DFT results

silicon-I, Pt–C complex (PtSi–CSi), charge -1, spin 1/2, about Cs symmetry, nucleus: Si with 4 Si at 2.35 to 2.39 Å, 5.44 Å from the atom with the most spin | r²SCAN on HSE06 geometries (remark: the isotropic part lacks core polarization) | Fermi-contact hyperfine coupling a for silicon-29: -41.5 MHz | axial spin-dipolar term b of the ²⁹Si A-tensor (A∥ = a_iso + 2b): -1.97 MHz